Simulation summary

Calculations on the nearest metal to an H on metal at interstitial H (charge -1) in amorphous In-Ga oxide (In:Ga = 2:1) with LAK on r²SCAN geometries (remark: such values missed their lab check, which had only other elements; a learned potential made the glass; some sites include a lasting rearrangement of the glass; most sites probably have a lower form) yield a size of the quadrupole coupling C_Q of ¹¹⁵In (mean over 21 sites where that is In) of 244 MHz, a size of the quadrupole coupling C_Q of ¹¹⁵In (lowest of 21 sites where that is In) of 90 MHz, a size of the quadrupole coupling C_Q of ¹¹⁵In (highest of 21 sites where that is In) of 444 MHz, a scatter (1σ) of the size of the quadrupole coupling C_Q of ¹¹⁵In (over 21 sites where that is In) of 90 MHz, a size of the quadrupole coupling C_Q of ¹¹⁵In (mean over the 4 sites where it's bonded to 4 O and 1 H) of 221 MHz and a size of the quadrupole coupling C_Q of ¹¹⁵In (mean over the 14 sites where it's bonded to 5 O and 1 H) of 244 MHz.